DFT results

formula	symmetry	system	theory	remark	result
zircon-type lutetium orthovanadate	No. 141	substitutional aluminum on the vanadium site, 1 in every 6 substituted	r2SCAN+rVV10	-	M_tot per cell 2 Bohr magnetons; maximum local spin moment 0.359 Bohr magnetons
ZnPVO5	No. 15	neutral zinc-site vacancy, 32 atoms/cell	SCAN+rVV10	-	M_tot per cell 5.999 Bohr magnetons; maximum local spin moment 1.511 Bohr magnetons
K5AgO2Cl2	No. 65	neutral potassium-site vacancy (14-fold site), 30 atoms/cell	DFT (LDA)	-	M_tot per cell 1 Bohr magnetons; maximum local spin moment 0.182 Bohr magnetons
W3Se2Te4	P-6m2	neutral W vacancy (next to 6 Se), 36-atom cell	DFT-r2SCAN	doubtful: the moment doesn't fit the electron count, so bands are partly filled on this k-mesh	M_tot per cell 1.301 Bohr magnetons; maximum local spin moment 0.272 Bohr magnetons
SrV3O7	No. 59	substitutional iron on the vanadium site (10-fold site), doped with 8.33% iron	DFT-PBEsol	doubtful: the moment doesn't fit the electron count, so bands are partly filled on this k-mesh	M_tot per cell 14.43 Bohr magnetons; maximum local spin moment 3.257 Bohr magnetons
cubic lanthanum oxide	No. 206	substitutional potassium on the lanthanum site (site 1 of 2), 1 in every 16 substituted	DFT-PBEsol	doubtful: the moment doesn't fit the electron count, so bands are partly filled on this k-mesh	M_tot per cell 1.548 Bohr magnetons; maximum local spin moment 0.104 Bohr magnetons
MnPt3O6	Cmmm	neutral O interstitial, 30-atom cell	AM05	not the ground state; doubtful: the moment doesn't fit the electron count, so bands are partly filled on this k-mesh	M_tot per cell 14.51 Bohr magnetons; maximum local spin moment 4.329 Bohr magnetons
α-technetium trichloride	-	substitutional ruthenium on the technetium site, 1 in every 6 substituted	r2SCAN+D3(BJ)	-	M_tot per cell 1 Bohr magnetons
ordered Mg0.125Cd0.75Zn0.125Se	No. 119	substitutional arsenic on the selenium site (next to 3 Cd and 1 Mg), 1 in every 16 substituted	DFT-r2SCAN	doubtful	M_tot per cell 1 Bohr magnetons; maximum local spin moment 0.350 Bohr magnetons
ordered AlP0.2Sb0.8	No. 82	neutral phosphorus-site vacancy, 40 atoms/cell	vdW-DF-cx	-	M_tot per cell 0.995 Bohr magnetons; maximum local spin moment 0.039 Bohr magnetons
θ-alumina	-	substitutional lead on the aluminum site (4-fold site), 1 in every 16 substituted	DFT (LDA)	-	M_tot per cell 0.960 Bohr magnetons; maximum local spin moment 0.252 Bohr magnetons
clinopyroxene MgGeO3	C2/c	Mo substituting for Mg (site 2 of 2), 12.5% Mo	DFT-r2SCAN	doubtful: the moment doesn't fit the electron count, so bands are partly filled on this k-mesh	M_tot per cell 2.963 Bohr magnetons; maximum local spin moment 1.944 Bohr magnetons